First-principles data

Task: estimate the r²SCAN+rVV10 result for the (001) surface of Ba3AlAs3 [Cmce].
Answer: IP 3.0 eV

Task: estimate the DFT-r2SCAN result for a (001)-oriented Sr₅Bi₂Sb₂ surface [Cmce].
Answer: IP 2.8 eV

Q: What does r²SCAN+rVV10 give for the (11-20) surface of CdZnTeSe [R3m]?
A: The IP is 5.7 eV.

Task: estimate the r²SCAN+rVV10 result for a (112̄0)-oriented YAs₃S₆ surface [R3̄].
Answer: IP 6.2 eV

Q: What does DFT-r2SCAN give for a (010)-oriented wurtzite-stannite Cu₂ZnGeTe₄ surface?
A: The IP is 4.6 eV.

Task: estimate the r²SCAN+rVV10 result for the (010) surface of MgZn3O4 [Pmn21].
Answer: IP 6.2 eV

Q: What does DFT-r2SCAN give for a (100)-oriented Tl₂Ti₄O₉ surface [C2/m]?
A: The IP is 5.8 eV.

Q: What does r²SCAN+rVV10 give for a (001)-oriented surface of alumotantite (AlTaO₄)?
A: The IP is 8.2 eV.